* monoclinic hafnium oxide, complex of a hydrogen interstitial and a carbon-on-oxygen substitution, O site in a shell of 3 Hf, mean radius 2.08 Å, charge states +2 and +1 with net moments of 1 μB and 0 μB respectively: r2SCAN meta-GGA (remark: it has rearranged away from the named sites; one charge is never the lowest (negative U); such barriers missed their lab check, and real ones can be far lower) classical electron trapping barrier from configuration-coordinate potential energy curves, defect charge +2 before capture 0.94 eV, non-radiative electron-capture barrier by Marcus theory, starting from charge state +2 0.73 eV
* β-silicon nitride, hydrogen interstitial, spin magnetic moments of 1 and 0 μB in charge states 0 and -1, respectively, metastable in charge state -1: HSE06 hybrid DFT (remark: one charge is never the lowest (negative U); one vibration describes it poorly; from an extrapolated curve; such barriers missed their lab check, and real ones can be far lower) classical barrier for hole capture at charge state -1 (configuration-coordinate diagram) 0.24 eV